Simulation summary

Compound, Symmetry, System, Functional, Result
NbS2, -, sheet, GFN1-xTB (tight binding), lowest zone-center optical phonon frequency (negative if imaginary) 187.4 cm⁻¹
Ti2MnOs, "Fm-3m, No. 225", at 4.5 GPa, SCAN, electronic DOS in a window of about ±0.2 eV centered on the Fermi energy 0.513 states/eV per atom; ⟨vF⟩ 5.174 10⁵ m/s; spin polarisation in the vicinity of the Fermi level -52.17 %; largest local magnetic moment (spin contribution) 0.913 Bohr magnetons
Li2TaNbO6, "R-3, No. 148", at 3 GPa, CHGNet 0.3.0 (machine-learned potential), volume 10.8 A^3/atom
WVO4, "Cmmm, No. 65", -, GGA-PBE, electronic DOS in a window of about ±0.2 eV centered on the Fermi energy 0.425 states/eV per atom; spin polarisation in the vicinity of the Fermi level 64.79 %; largest local magnetic moment (spin contribution) 1.666 Bohr magnetons